Computed values

With rev-vdW-DF2, we obtain for a 5-layer stack of BN in Ab Bc Ca Ab Ca stacking (stacking written from the bottom layer up, anion sites capitalized) (remark: not checked against measurements; this method probably binds layers somewhat too strongly) an interlayer binding energy (per interface) of 21.30 meV/Å².
With optB86b-vdW, we obtain for a parallel MgCl₂ (top)/PtSe₂ (bottom) bilayer along the AbC AbC → AbC BcA sliding path (site order bottom to top, uppercase = anion, coherently strained layers) (remark: not checked against measurements; sensitive to the choice of valence shells) an interlayer binding energy (in AbC BcA stacking) of 16.83 meV/Å², a sliding barrier (out of AbC BcA stacking) of 12.42 meV per unit cell, a sliding barrier per area (out of AbC BcA stacking) of 1.059 meV/Å², a sliding barrier (out of AbC AbC stacking) of 11.43 meV per unit cell and a peak interlayer shear stress (out of AbC BcA stacking) of 244 MPa.